When Ag<sub>4</sub>SiGeSe<sub>5</sub>S (space group Cm, #8) is calculated with DFT-LDA (remark: doubtful: it includes the strain energy of another functional's geometry), the energy of mixing from Ag4SiGeSe6 and Ag4SiGeS6 in the Cm structure is 10.04 meV/atom.